[HSE06 + SOC] Rb2LaNb2O7Cl (P4/mmm), holes: Seebeck coefficient at 600 K (doping 1e+18 per cm³) = 771 μV/K, Seebeck coefficient at 600 K (doping 1e+19 per cm³) = 572 μV/K, Seebeck coefficient at 600 K (doping 1e+20 per cm³) = 374 μV/K, Seebeck coefficient at 600 K (doping 1e+21 per cm³) = 173 μV/K
[r2SCAN with HSE06 band edges] chalcopyrite AgGaS2, gallium self-interstitial, in the growth limit that most favours this defect (remark: further charges may be stable): formation energy with Fermi level at valence band top (charge +3) = -0.47 eV, formation energy with Fermi level at valence band top (charge +2) = 0.63 eV
[HSE06 + SOC] VOF3 (P2_1/c), holes (remark: The holes are so heavy that they may hop rather than move in bands, which the calculation assumes): highest power factor over relaxation time (600 K) = 6.9 ×10¹⁰ W/(m K² s), highest power factor over relaxation time (900 K) = 6.4 ×10¹⁰ W/(m K² s)
[r2SCAN+U] CaMn5O7 (P2_1/m): nearest neighbours (Mn–O) = 1.89 Å, nearest neighbours (Ca–O) = 2.21 Å
[r2SCAN+rVV10 and r2SCAN] AgMg2AlTe4 (I-42m): hole polaron mass = 0.87 m_e
[DFT-r2SCAN] WNi4Pt4 (I4/mmm): field gradient Vzz (Ni) = -1.75 ×10²¹ V/m², quadrupole coupling size (Ni) = 6.85 MHz, highest NQR line (Ni) = 3.80 MHz
[r2SCAN + SOC] V4SnGeN2 (P-6m2): magnetic anisotropy constant = 0.16 MJ/m³, magnetic anisotropy energy = 0.026 meV per magnetic atom
[DFT-r2SCAN] Au2AgIn (Pmmn): field gradient Vzz (Au) = 1.32 ×10²¹ V/m², field gradient's asymmetry (Au) = 0.54, quadrupole coupling size (Au) = 17.4 MHz, highest NQR line (Au) = 9.12 MHz